Q: What does r²SCAN give for an H atom (of a hydroxyl; nearest O at 0.980 and 1.85 Å; its O has Zn at 2.06 Å (which has 4 O), In at 2.23 Å (6 O), In at 2.31 Å (6 O)) at interstitial H (charge +1; as a hydroxyl; nearest metals In at 2.6 Å, Zn at 2.6 Å, In at 2.7 Å, In at 3.1 Å and In at 3.2 Å) in a-In-Zn-O (cation ratio In:Zn = 2:1) (remark: such values missed their lab check, which had only other elements; a learned potential made the glass; includes a lasting rearrangement of the glass)?
A: The C_Q (e²qQ/h) of ²H is 0.249 MHz and the electric-field-gradient (EFG) asymmetry η is 0.01.

Task: estimate the rev-vdW-DF2 result for star-C4 adsorbed on Mo(110) (star-C4: three bare carbon atoms around a fourth).
Answer: net Bader charge of the adsorbate -2.54 e, adsorption-induced work function change at a coverage of one adsorbate per 1.12 nm² 0.30 eV and highest harmonic vibrational frequency of the adsorbate 893 cm^-1

Q: What does rev-vdW-DF2//PBE0-D3(BJ) give for the gas-phase reaction CH3CH(CH3)NC(CH3)NC(CH3)CH3 → CH3C(CH3)NC(CH3)N + CH3CHCH3 (remark: not checked against measurements)?
A: The ΔH_298K of reaction is 312.0 kJ/mol.

Task: estimate the HSE06 on r²SCAN geometries result for an O atom (bonded to 4 In at 2.08 to 2.33 Å) in amorphous In-Zn oxide (In:Zn = 1:1) (defect-free, quenched sample 4) (remark: such values missed their lab check; a learned potential made the glass).
Answer: ¹⁷O C_Q -2.43 MHz